gamma-Si3N4 [Fd-3m, #227]
functional: PBE
remark: doubtful: it includes the strain energy of another functional's geometry
energy relative to the P63/m phase: 143.4 meV/atom